DFT results

Calculations on monoclinic KV₅Se₈ (Cm) with r²SCAN yield a depth of the opposite-spin VBM below the overall VBM of 0.42 eV and a spin splitting between the conduction band edges of 0.49 eV.

With r2SCAN+U, we obtain for triclinic GeV₂O₆ (P1̄) a depth of the opposite-spin VBM below the overall VBM of 1.35 eV and a spin splitting between the conduction band edges of 0.75 eV.

With r2SCAN+U, we obtain for triclinic Ba₄Ag₂Mn₂O₂(AsO₃)(AsO₄)₃ (P1) a depth of the opposite-spin VBM below the overall VBM of 0.20 eV and a spin splitting between the conduction band edges of 1.44 eV.

With r2SCAN+rVV10, we obtain for triclinic C₂₀H₁₈N₄NiO₆ (P1̄) a depth of the opposite-spin VBM below the overall VBM of 0.04 eV and a spin splitting between the conduction band edges of 0.11 eV.

Calculations on Ce2(CN2)NCl (Cmmm) with r²SCAN yield a depth of the opposite-spin VBM below the overall VBM of 1.96 eV and a spin splitting between the conduction band edges of 0.11 eV.

Calculations on cubic CuCr₄VSe₈ (F4̄3m) with r²SCAN yield a depth of the opposite-spin VBM below the overall VBM of 0.34 eV and a spin splitting between the conduction band edges of 0.95 eV.

With r2SCAN+U, we obtain for CuMg30CrO32 (P4/mmm) a depth of the opposite-spin VBM below the overall VBM of 0.03 eV and a spin splitting between the conduction band edges of 0.79 eV.

Calculations on LaPu2O6 (Cm) with r2SCAN+U yield a depth of the opposite-spin VBM below the overall VBM of 0.72 eV and a spin splitting between the conduction band edges of 1.38 eV.

Calculations on monoclinic GaAl₂CrS₆ (C2/c) with r²SCAN yield a depth of the opposite-spin VBM below the overall VBM of 0.01 eV and a spin splitting between the conduction band edges of 0.03 eV.

Calculations on Fr3EuF6 (R-3m) with r²SCAN yield a depth of the opposite-spin VBM below the overall VBM of 1.69 eV and a spin splitting between the conduction band edges of 3.27 eV.

Calculations on tetragonal Cs₂RbNpF₈ (I4̄m2) with r2SCAN+U yield a depth of the opposite-spin VBM below the overall VBM of 1.04 eV and a spin splitting between the conduction band edges of 1.31 eV.

Calculations on orthorhombic RbMoF₆ (Immm) with r2SCAN+U yield a depth of the opposite-spin VBM below the overall VBM of 2.99 eV and a spin splitting between the conduction band edges of 0.53 eV.

With r2SCAN+rVV10, we obtain for orthorhombic Ba₂AlPuS₅ (Cmc2₁) a depth of the opposite-spin VBM below the overall VBM of 1.49 eV and a spin splitting between the conduction band edges of 0.39 eV.

Calculations on Np(HF2)F4 (C2/m) with r2SCAN+rVV10 yield a depth of the opposite-spin VBM below the overall VBM of 2.44 eV and a spin splitting between the conduction band edges of 0.44 eV.

Calculations on orthorhombic CsMgTiF₆ (Imma) with r2SCAN+U yield a depth of the opposite-spin VBM below the overall VBM of 3.87 eV and a spin splitting between the conduction band edges of 0.63 eV.

Calculations on monoclinic Ba₂CaCuGa₂F₁₄ (C2/c) with r2SCAN+U yield a depth of the opposite-spin VBM below the overall VBM of 0.48 eV and a spin splitting between the conduction band edges of 2.69 eV.

With r2SCAN+rVV10, we obtain for RbCeBeSe3 (P21/m) a depth of the opposite-spin VBM below the overall VBM of 1.54 eV and a spin splitting between the conduction band edges of 0.19 eV.

With r²SCAN, we obtain for Mg2CrN3 (Cmc21) a depth of the opposite-spin VBM below the overall VBM of 1.29 eV and a spin splitting between the conduction band edges of 0.90 eV.

Calculations on tetragonal CaMg₃₀CoO₃₂ (P4/mmm) with r2SCAN+U yield a depth of the opposite-spin VBM below the overall VBM of 0.02 eV and a spin splitting between the conduction band edges of 1.15 eV.

With r2SCAN+rVV10, we obtain for triclinic C₈H₂₂CeCl₃O₃ (P1̄) a depth of the opposite-spin VBM below the overall VBM of 2.60 eV and a spin splitting between the conduction band edges of 0.82 eV.

With r2SCAN+U, we obtain for SrZnCoF6 (P-31c) a depth of the opposite-spin VBM below the overall VBM of 0.83 eV and a spin splitting between the conduction band edges of 0.19 eV.

With r²SCAN, we obtain for trigonal Np₂ONS (P3m1) a depth of the opposite-spin VBM below the overall VBM of 2.06 eV and a spin splitting between the conduction band edges of 0.36 eV.

Calculations on monoclinic PbPu(AsO₄)₂ (C2/m) with r²SCAN yield a depth of the opposite-spin VBM below the overall VBM of 0.77 eV and a spin splitting between the conduction band edges of 1.08 eV.

Calculations on trigonal AcScPuO₆ (P3̄1c) with r2SCAN+U yield a depth of the opposite-spin VBM below the overall VBM of 0.76 eV and a spin splitting between the conduction band edges of 0.71 eV.

Calculations on triclinic C₂₄H₃₂CuN₈O₄S₂ (P1̄) with r2SCAN+rVV10 yield a depth of the opposite-spin VBM below the overall VBM of 0.04 eV and a spin splitting between the conduction band edges of 1.34 eV.

Calculations on Fr3PuF7 (Cm) with r2SCAN+U yield a depth of the opposite-spin VBM below the overall VBM of 1.12 eV and a spin splitting between the conduction band edges of 0.92 eV.

With r2SCAN+U, we obtain for triclinic Sr₁₆V₁₂O₃₉ (P1) a depth of the opposite-spin VBM below the overall VBM of 0.03 eV and a spin splitting between the conduction band edges of 0.32 eV.

Calculations on C3H15Cl3MnNO3P (P21) with r2SCAN+rVV10 yield a depth of the opposite-spin VBM below the overall VBM of 1.91 eV and a spin splitting between the conduction band edges of 0.06 eV.

Calculations on monoclinic Sr₂GdNbO₆ (P2₁/c) with r²SCAN yield a depth of the opposite-spin VBM below the overall VBM of 0.22 eV and a spin splitting between the conduction band edges of 0.15 eV.

Calculations on 2H-BaCoO₃ (P6₃/mmc) with r2SCAN+U yield a depth of the opposite-spin VBM below the overall VBM of 0.29 eV and a spin splitting between the conduction band edges of 0.27 eV.

Calculations on rhombohedral CmCoH₆ (R3̄m) with r²SCAN yield a depth of the opposite-spin VBM below the overall VBM of 0.81 eV and a spin splitting between the conduction band edges of 0.40 eV.

Calculations on CrSnO4 (C2/m) with r2SCAN+U yield a depth of the opposite-spin VBM below the overall VBM of 0.48 eV and a spin splitting between the conduction band edges of 2.06 eV.